DFT results

We ran ωB97M-V//ωB97X-D3(BJ) on gaseous IrCp(C2Me2)(CO) (name: (2-butyne)(carbonyl)(cyclopentadienyl)iridium) and found that its ΔE for cation relaxation from the neutral equilibrium structure is -0.65 eV.